Computed values

We ran harmonic transition-state theory on optB88-vdW//rev-vdW-DF2 on the reaction Ru(EtCp)2* → Ru(EtCp)* + (EtCp)* on Ru(0001) precovered with 3.8 CO per nm² (periodic surface cell of 1.59 square nanometres) (remark: the same calculation in rev-vdW-DF2 missed its lab check on clean surfaces' barriers; any barrier to entering the layer is left out; the saddle is mainly another motion than the bond's breaking; may be too fast, as any rise to the separated fragments isn't counted) and found that its log10 of the reactive sticking coefficient at 300 °C, neglecting site blocking by the layer is -0.4.
When the reaction Rh(C2H4)2(acac)* → Rh(C2H4)2* + acac* on Rh(111) precovered with 10.2 O per nm² (1.57 nm² cell, acac: acetylacetonate) is calculated with harmonic transition-state theory on optB88-vdW//rev-vdW-DF2 (remark: the same calculation in rev-vdW-DF2 missed its lab check on clean surfaces' barriers; may be too fast, as any rise to the separated fragments isn't counted), the log10 of the reactive sticking coefficient at 300 °C, neglecting site blocking by the layer is -4.3.